Ni9PdCo3Fe3 in Pm, neutral V_Co defect (next to 1 Co, 2 Fe, 7 Ni and 2 Pd), supercell size: 32 atoms
functional: r²SCAN
mean outward displacement of first-shell atoms from the defect site: -0.023 angstrom
largest host-atom relaxation distance: 0.142 angstrom

Cs2Pt2NiSe4 in Fmmm, neutral Ni vacancy, 36-atom cell
functional: GGA-PBEsol
remark: doubtful: the moment doesn't fit the electron count, so bands are partly filled on this k-mesh
calculated width of the largest electronic gap close to EF: 0.603 eV
calculated HOMO-LUMO gap: 0.000 eV

AlCu5Ni2Pt2 in C2
functional: r²SCAN
lattice constant a: 4.454 angstrom
length of lattice vector b: 13.07 angstrom
unit-cell edge length c: 4.485 angstrom

Bi2In3Ca in C2/c
functional: HSE
remark: doubtful: it includes the strain energy of another functional's geometry
enthalpy of formation: -0.2 eV atom⁻¹

B1 InAs, Ge_In defect, 1 in every 16 substituted
functional: SOGGA
remark: doubtful: it includes the strain energy of another functional's geometry
ΔE_sub: 0.2 eV

Ru7Nb6Ta in C2/m, (110) surface, film 8.5 angstroms in thickness
functional: HSE
calculated band gap: 0.0 eV

AgPd3Te in P21/m, (010) surface, film 7.1 angstroms in thickness
functional: r²SCAN
surface formation energy: 0.9 J/m²

VZn5Pt3 in Imm2
functional: r²SCAN+rVV10
remark: doubtful: the cell and its end members may not have kept one structure
VZn8–VPt8 mixing energy (I4/mmm endmembers as reference): -331.9 meV/atom

RuV15 in Pm-3m
functional: vdW-DF2
density of states within about 0.4 eV of the Fermi energy: 1.490 states/eV per atom

RuMoTaTi in F-43m, W_Mo defect, 1 in every 8 substituted
functional: GGA-PBEsol
density of states within about 0.4 eV of the Fermi energy: 0.653 states/eV per atom

SnPdSe3 in P21/m, two-dimensional (2D) nanosheet, 2L
functional: rVV10
cleavage energy Ecl: 0.5 J/m²

Pt7Ru5 in Cm, neutral V_Ru defect (site 1 of 5), 36-atom supercell, Pt-rich conditions
functional: r²SCAN
defect formation enthalpy ΔHf: 0.9 eV

YAgSe2 in P212121, Ca substituting for Y, 1 in 8
functional: r²SCAN
lattice constant a: 4.237 angstrom
length of lattice vector b: 6.802 angstrom
unit-cell edge length c: 13.87 angstrom
⟨dNN⟩ (dopant site, 6-fold coordination): 2.931 angstrom
volumetric strain based on volume per atom: 0.133 %

YPt6B2 in P6/mmm, neutral B vacancy, 54-atom cell, from the pure elements
functional: PET-OMat-S (machine-learned potential)
defect formation enthalpy ΔHf: 1.5 eV

Ge9Si5 in Cm, neutral Ge vacancy (site 1 of 9), 42-atom cell, Si-rich
functional: PET-OMat-S (machine-learned potential)
defect formation enthalpy ΔHf: 2.5 eV

MnCO3 in P2/c, (010) surface, 14.3 Å film
functional: r²SCAN+rVV10
remark: not the ground state
magnetic moment: 1.0 μ_B/atom

ordered Ga0.4Al0.6P in C2, (100) surface, film 17.3 angstroms in thickness
functional: LDA
ionisation energy: 5.3 eV

Cu2Pd5Ti in I4/mmm, (100) surface, film 3.9 angstroms in thickness
functional: r²SCAN
remark: doubtful
density of states within about 0.2 eV of the Fermi energy: 0.280 states/eV per atom

CuMo in P4/mmm
functional: r²SCAN+SOC
mean atomic volume: 14 Å³ per atom

ordered HfS0.25Se1.5Te0.25 in P3m1, neutral V_Se defect (site 1 of 6), 36-atom supercell, referenced to the pure elements
functional: HSE06+D3(BJ)
remark: doubtful: it includes the strain energy of another functional's geometry
defect formation enthalpy ΔHf: 4.4 eV

CuSr2 in I4/mmm, (110) surface, film 8.0 angstroms in thickness
functional: mBEEF
density of states within about 0.2 eV of the Fermi energy: 0.987 states/eV per atom

L21 GaPd2Sc, Pb_Ga defect, with 12.5% lead
functional: HSE
density of states within about 0.4 eV of the Fermi energy: 0.378 states/eV per atom

BiY4Te3 in Cmmm, neutral Te_Bi defect, supercell size: 32 atoms
functional: HSE
density of states within about 0.4 eV of the Fermi energy: 0.466 states/eV per atom

Hf8Al3GaN4 in R-3m
functional: PET-OMat-S (machine-learned potential)
elastic modulus C44: 74.64 GPa
highest phonon frequency at q = 0 for the cell used in the calculation: 533.2 cm⁻¹
Hf2GaN–Hf2AlN mixing energy (R-3m endmembers as reference): 4.484 meV/atom
polycrystalline Poisson's ratio ν (Hill average): 0.275
vL (polycrystal): 4.793 km s⁻¹
transverse wave speed cT in a polycrystalline solid: 2.670 km s⁻¹

La2CoAlO6 in R-3
functional: GGA-PBEsol
remark: without LO-TO splitting
highest optical phonon frequency at Γ: 744 cm⁻¹

BaZn2Sb2 in P-3m1, (11-20) surface, 9.1 Å film
functional: HSE
calculated direct band gap: 1.414 eV

CuGa3Al2O8 in Imm2, N substituting for O (next to 2 Al and 2 Ga), 1 in 16
functional: rMS-RPBEl
remark: doubtful: it includes the strain energy of another functional's geometry
ΔE_sub: 2.5 eV

Hf6CuAs2 in P-62m
functional: PET-OMat-S (machine-learned potential)
remark: without LO-TO splitting
highest optical phonon frequency at Γ: 236 cm⁻¹

AuUCsSe3 in Cmcm
functional: r²SCAN+SOC
magnetic moment: 0.3 μ_B/atom

In3Pt2Sr in Cmcm, (110) surface, film 6.7 angstroms in thickness
functional: r²SCAN+SOC
work function: 2.3 eV

Al3Fe4V in P4/mmm, neutral v_Fe defect (8-fold site), supercell size: 32 atoms
functional: GGA-PBEsol
density of states within about 0.4 eV of the Fermi energy: 0.810 states/eV per atom
spin polarisation in the vicinity of the Fermi level: -35.58 %
maximum local spin moment: 0.841 Bohr magnetons

SnHfZn4O8 in P2/m, neutral O_i defect, supercell size: 28 atoms
functional: r²SCAN
calculated width of the largest electronic gap close to EF: 2.080 eV
calculated HOMO-LUMO gap: 2.080 eV